Computed values

[transition-state theory on r2SCAN+rVV10] methylated amorphous SiO2 (a model of SiOCH), with 2.8 Si-CH3 and 1.4 OH per nm², 1-hexyne adsorbed, 1.45 nm² cell (remark: not checked against measurements; one patch of a glass that a learned potential made; the slab may have a lower form): Arrhenius Ea for molecular desorption at 250 °C = 0.66 eV, log10 of the pre-exponential factor for molecular desorption in s⁻¹ at 250 °C = 17.2, log10(k_des/s⁻¹) for molecular desorption at 150 °C = 9.2, log10(k_des/s⁻¹) for molecular desorption at 250 °C = 10.8, log10(k_des/s⁻¹) for molecular desorption at 350 °C = 11.8, log10(k_des/s⁻¹) for molecular desorption at 450 °C = 12.5
[transition-state theory on r2SCAN+rVV10] bare W(110), MoF6 adsorbed on a full inhibitor layer of acetylacetone (enol) (bound by Hacac → C5H7O2* + ½ H2; 2.7 per nm²), 1.48 nm² cell (remark: not checked against measurements; each molecule is taken to wait as the bound ion; it binds more strongly between the inhibitors; the adsorbed precursor is ionized, so this holds only at about one per cell; with estimated vibrations): Arrhenius Ea for molecular desorption at 400 °C = 1.28 eV, log10 of the pre-exponential factor for molecular desorption in s⁻¹ at 400 °C = 15.3, log10(k_des/s⁻¹) for molecular desorption at 250 °C = 3.0, log10(k_des/s⁻¹) for molecular desorption at 400 °C = 5.7, log10(k_des/s⁻¹) for molecular desorption at 550 °C = 7.5